Computed values

When 3C-silicon carbide [F4̄3m, no. 216] is calculated with BLYP (remark: doubtful: it includes the strain energy of another functional's geometry), the total-energy difference E − E_R3m is -0.93 meV/atom. We ran LDA on 4H-zinc sulphide [P6₃mc, no. 186] and found that its total-energy difference E − E_R3m is 0.59 meV/atom. We ran PBE on SiSn [F-43m] (remark: doubtful: it includes the strain energy of another functional's geometry) and found that its total-energy difference E − E_R3m is -2.98 meV/atom.